BaP2Pd2Sr [#164] by DFT (r2SCAN) => resistivity times mean free path along worst axis 218 ×10⁻¹⁶ Ω m²
CoPt9Zn2 [#123] by DFT (r2SCAN) => resistivity times mean free path along worst axis 13.3 ×10⁻¹⁶ Ω m²
Pd2Pt3Cu4 [C2/m] by DFT (r2SCAN) => resistivity times mean free path along worst axis 16.1 ×10⁻¹⁶ Ω m²
La3Sb5Zr [#193] by r2SCAN+rVV10 => resistivity times mean free path along worst axis 60.8 ×10⁻¹⁶ Ω m²
AlSi7Ti4 [#119] by DFT (r2SCAN) => resistivity times mean free path along worst axis 59.1 ×10⁻¹⁶ Ω m²
PtRhRuTa [#47] by DFT (r2SCAN) => resistivity times mean free path along worst axis 13.4 ×10⁻¹⁶ Ω m²
NiV2Te6 [C2/m] by r2SCAN+rVV10 => resistivity times mean free path along worst axis 188 ×10⁻¹⁶ Ω m²
FeNa4O6Pt [#5] by r2SCAN+U => resistivity times mean free path along worst axis 59.5 ×10⁻¹⁶ Ω m², spin polarisation of current 100 %